| Compound | Space group | System | lab value | Method | Remark | Result |
|---|---|---|---|---|---|---|
| Sn2PbSi | P-4m2 | constrained to the Sn2GeSi lattice | - | r²SCAN | without LO-TO splitting | highest optical phonon frequency at Γ 376 1/cm |
| tetragonal CsO2 | - | ε_biax = +2% in the (001) plane | - | r²SCAN | - | average DOS within approximately ±0.2 eV of the Fermi level 2.319 states/eV per atom; ⟨vF⟩ 0.912 10⁵ m/s; E_strain 3.053 meV atom⁻¹; average in-plane normal stress (+ tensile, − compressive) 1.001 GPa |
| Sr2MoNbO6 | P4/mmm | - | - | PBEsol+U | - | calculated bandgap energy 0.00 eV |
| InGaSSe | P-3m1 | ε_biax = +1.2% in the (0001) plane | - | PET-MAD-S 1.6+D3(BJ) (machine-learned potential) | - | cell volume per atom 25.7 Å3/atom |
| InS | P63mc | - | - | DFT-LDA | doubtful | density of states at the Fermi level 0.348 states/eV per atom |
| Al4HfTiO10 | Amm2 | ε_biax = +1.2% in the (001) plane | - | MACE-MPA-0+D3(BJ) (machine-learned potential) | - | cell volume per atom 10.8 Å3/atom |
| AlB2N2P | P3m1 | - | - | DFT-LDA | - | ΔHf -0.85 eV per atom |
| TaSiC2 | P3m1 | P3m1 order with 38% unlike pairs | - | r²SCAN | doubtful: it includes the strain energy of another functional's geometry | total energy minus that of the P3m1 configuration in which 25% of pairs are unlike 52.28 meV atom⁻¹ |
| Ba2MgF6 | P-3m1 | - | - | PET-MAD-S 1.6 (machine-learned potential) | - | ΔHf -3.94 eV per atom |
| SnSi5C6 | P3m1 | ε_biax = -3% in the (0001) plane | - | GGA-PBE | - | εzz (z normal to the (0001) plane) 0.714 % |
| α-quartz GeO2 | P3221 | ε_biax = +1.5% in the (11-20) plane | - | GGA-PBEsol | - | average electron effective mass 0.42 m_e |
| TiSe | P63/mmc | - | a = 3.572, c = 6.205 Å (NiAs type) | GGA-PBEsol | - | density 6.374 g cm⁻³; mean NN distance 2.572 Å; a-axis lattice constant 3.360 Å; c-axis lattice parameter 6.758 Å; ⟨d⟩ from the Ti site to its 6 NNs 2.573 Å |
| Sn2GeSi | P3m1 | - | - | PET-OMAD-S (machine-learned potential) | - | bulk modulus B 53 GPa |
| TiW2NbSi4 | Pmm2 | +1% uniaxial strain along [010] | - | PET-OMat-S (machine-learned potential) | - | cell volume per atom 15.2 Å3/atom |
| WCrO6 | - | isolated sheet | - | r²SCAN+rVV10 | doubtful | ionization energy 9.34 eV |
| Al3AsSb2 | P3m1 | -1.5% [11-20] uniaxial strain | - | PET-OMat-S (machine-learned potential) | - | E_strain 1.674 meV atom⁻¹; σ_uniaxial (tensile > 0) -1.266 GPa |